DFT results

Task: estimate the B2GP-PLYP-D3(BJ)//ωB97X-D3(BJ) result for the neutral F loss channel in DEA to gaseous CH2FCH2F leaving CH2FCH2⁻ as a loosely bound complex (parent molecule: 1,2-difluoroethane) (remark: not checked against measurements).
Answer: thermochemical threshold Eth(0 K) 2.85 eV

Q: What does r²SCAN-D4//ωB97X-D3(BJ) give for the gas-phase ion-pair formation e⁻ + CH2NHMe → CH2=NH⁺ + CH3⁻ + e⁻ (parent molecule: methylaminomethyl radical) (remark: not checked against measurements)?
A: The thermochemical threshold Eth(0 K) is 10.64 eV.

Q: What does ωB97M-V//ωB97X-D3(BJ) give for the ionizing collision of an electron with a free InH2(OH2) molecule producing InH(OH2) + H⁺ + 2e (remark: not checked against measurements)?
A: The thermochemical threshold Eth(0 K) is 14.99 eV.

Q: What does r²SCAN-D4//ωB97X-D3(BJ) give for the gas-phase dissociative ionization e⁻ + SnCl4(OMe2) → SnCl3(OMe2)⁺ + Cl + 2 e⁻ (remark: not checked against measurements)?
A: The thermochemical threshold Eth(0 K) is 10.42 eV.